double perovskite Ba2YOsO6 | r2SCAN meta-GGA | mean on site force constant (Ba): 85 N/m | mean on site force constant (Y): 263 N/m | mean on site force constant (Os): 636 N/m | mean on site force constant (O): 179 N/m
Mg3Fe2O7 (Cmc21) | r2SCAN+U | mean on site force constant (Mg): 149 N/m | mean on site force constant (Fe): 366 N/m | mean on site force constant (O): 191 N/m
PtS2O6F2 (P-3) | r2SCAN+rVV10 | mean on site force constant (Pt): 196 N/m | mean on site force constant (S): 1234 N/m | mean on site force constant (O): 383 N/m | mean on site force constant (F): 218 N/m
SrCo6O11 (P63/mmc) | r2SCAN+U | mean on site force constant (Sr): 94 N/m | mean on site force constant (Co): 455 N/m | mean on site force constant (O): 266 N/m
Be2Ge2AsP3 (C2) | r2SCAN meta-GGA | mean on site force constant (Be): 143 N/m | mean on site force constant (Ge): 225 N/m | mean on site force constant (As): 199 N/m | mean on site force constant (P): 207 N/m
Sc2SiO5 (I4_1/amd) | r2SCAN meta-GGA | mean on site force constant (Sc): 262 N/m | mean on site force constant (Si): 691 N/m | mean on site force constant (O): 266 N/m
TiAl2 (I41/amd) | r2SCAN meta-GGA | mean on site force constant (Ti): 168 N/m | mean on site force constant (Al): 132 N/m
intermetallic Sc2RuAl3 (P6_3/mmc) | r2SCAN meta-GGA | mean on site force constant (Sc): 93 N/m | mean on site force constant (Ru): 147 N/m | mean on site force constant (Al): 139 N/m
MgSiS3 (P21/m) | r2SCAN+rVV10 | mean on site force constant (Mg): 94 N/m | mean on site force constant (Si): 295 N/m | mean on site force constant (S): 155 N/m
potassium magnesium hydride (K2MgH4) (I4/mmm) | r2SCAN meta-GGA | mean on site force constant (K): 39 N/m | mean on site force constant (Mg): 108 N/m | mean on site force constant (H): 43 N/m
cesium cobalt bromide (Cs3CoBr5) (I4/mcm) | r2SCAN+U+rVV10 | mean on site force constant (Cs): 26 N/m | mean on site force constant (Co): 139 N/m | mean on site force constant (Br): 49 N/m
scacchite (MnCl2) | r2SCAN+U+rVV10 | mean on site force constant (Mn): 92 N/m | mean on site force constant (Cl): 73 N/m
Fe(SeO3)F (P21/c) | r2SCAN+U | mean on site force constant (Fe): 268 N/m | mean on site force constant (Se): 509 N/m | mean on site force constant (O): 234 N/m | mean on site force constant (F): 119 N/m
magnesium manganese molybdenum nitride (MgMnMo2N4) (P2/c) | r2SCAN meta-GGA | mean on site force constant (Mg): 182 N/m | mean on site force constant (Mn): 115 N/m | mean on site force constant (Mo): 575 N/m | mean on site force constant (N): 260 N/m
lanthanum hafnium antimonide (La3HfSb5) (P6_3/mcm) | r2SCAN+rVV10 | mean on site force constant (La): 92 N/m | mean on site force constant (Hf): 143 N/m | mean on site force constant (Sb): 95 N/m
aluminum chromium selenide (AlCrSe3) (Pnma) | r2SCAN meta-GGA | mean on site force constant (Al): 178 N/m | mean on site force constant (Cr): 161 N/m | mean on site force constant (Se): 136 N/m
α-PrB3O6 | r2SCAN meta-GGA | mean on site force constant (Pr): 218 N/m | mean on site force constant (B): 586 N/m | mean on site force constant (O): 390 N/m
MoO2F2 (Cmcm) | r2SCAN+rVV10 | mean on site force constant (Mo): 881 N/m | mean on site force constant (O): 311 N/m | mean on site force constant (F): 179 N/m
strontium copper scandium sulfide (SrCuScS3) (Cmcm) | r2SCAN meta-GGA | mean on site force constant (Sr): 69 N/m | mean on site force constant (Cu): 79 N/m | mean on site force constant (Sc): 116 N/m | mean on site force constant (S): 117 N/m
L12 Ni3Sn | r2SCAN meta-GGA | mean on site force constant (Ni): 125 N/m | mean on site force constant (Sn): 194 N/m
silver zinc indium sulfide (AgZn2InS4) (I-42m) | r2SCAN meta-GGA | mean on site force constant (Ag): 53 N/m | mean on site force constant (Zn): 98 N/m | mean on site force constant (In): 165 N/m | mean on site force constant (S): 141 N/m
Ge(BF4)2 (C2) | r2SCAN+rVV10 | mean on site force constant (Ge): 126 N/m | mean on site force constant (B): 578 N/m | mean on site force constant (F): 223 N/m
Eu2SiO3Cl2 (I4/m) | r2SCAN meta-GGA | mean on site force constant (Eu): 97 N/m | mean on site force constant (Si): 732 N/m | mean on site force constant (O): 304 N/m | mean on site force constant (Cl): 52 N/m
Fe2AlB2 MAB phase | r2SCAN meta-GGA | mean on site force constant (Fe): 242 N/m | mean on site force constant (Al): 168 N/m | mean on site force constant (B): 263 N/m
Ag3MnS4 (I-42m) | r2SCAN meta-GGA | mean on site force constant (Ag): 53 N/m | mean on site force constant (Mn): 241 N/m | mean on site force constant (S): 108 N/m
Gd2Mo2O7 (I41/a) | r2SCAN+U | mean on site force constant (Gd): 183 N/m | mean on site force constant (Mo): 408 N/m | mean on site force constant (O): 188 N/m
antifluorite Na2Se (Fm-3m) | r2SCAN+rVV10 | mean on site force constant (Na): 38 N/m | mean on site force constant (Se): 66 N/m
NaMnSi2O6 pyroxene | r2SCAN+U | mean on site force constant (Na): 63 N/m | mean on site force constant (Mn): 326 N/m | mean on site force constant (Si): 717 N/m | mean on site force constant (O): 326 N/m
CaAgSb (P63mc) | r2SCAN+rVV10 | mean on site force constant (Ca): 65 N/m | mean on site force constant (Ag): 58 N/m | mean on site force constant (Sb): 104 N/m
2H-NbSe2 | r2SCAN+rVV10 | mean on site force constant (Nb): 239 N/m | mean on site force constant (Se): 145 N/m
nickel gold gallium oxide (NiAu2GaO6) (C2/c) | r2SCAN+U | mean on site force constant (Ni): 379 N/m | mean on site force constant (Au): 458 N/m | mean on site force constant (Ga): 198 N/m | mean on site force constant (O): 253 N/m
Na2VOF4 (C2/c) | r2SCAN+U | mean on site force constant (Na): 55 N/m | mean on site force constant (V): 593 N/m | mean on site force constant (O): 288 N/m | mean on site force constant (F): 119 N/m